Calculated properties

| Crystal | Symmetry | System | Method | Volume [Å³/atom] |
|---|---|---|---|---|
| Ni$_5$Pt$_4$Fe$_2$Mn | No. 25 | under uniaxial strain of -3% in the [100] direction | DFT (PBEsol) | 12.3 |